First-principles data

We ran HSE06 on RbLiRuF₆ in P312 and found that its theoretical least direct gap is 2.56 eV.
When C₄H₆O₂S₂ in P1̄ is calculated with HSE06, the theoretical least direct gap is 3.78 eV and the theoretical band gap with spin-orbit coupling is 3.68 eV.
We ran HSE06 on Li₂V₂O₅F₂ in Cc and found that its theoretical least direct gap is 3.53 eV and its theoretical band gap with spin-orbit coupling is 3.52 eV.
We ran HSE06 on Tl₂GaPaF₈ in I4̄m2 and found that its theoretical least direct gap is 4.40 eV, its theoretical band gap with spin-orbit coupling is 4.13 eV and its theoretical least direct gap with spin-orbit coupling is 4.19 eV.
We ran HSE06 on LiCeBr5 in C2/c and found that its theoretical least direct gap is 2.27 eV, its theoretical band gap with spin-orbit coupling is 2.12 eV and its theoretical least direct gap with spin-orbit coupling is 2.12 eV.
When Ca₂MgMn₂O₈·2H₂O in P1̄ is calculated with HSE06, the theoretical least direct gap is 3.76 eV.
When CaGa2Te4 in I422 is calculated with HSE06, the theoretical least direct gap is 1.13 eV, the theoretical band gap with spin-orbit coupling is 0.58 eV and the theoretical least direct gap with spin-orbit coupling is 1.13 eV.
We ran HSE06 on YFe₃(BO₃)₄ in P3₁21 and found that its theoretical least direct gap is 3.77 eV.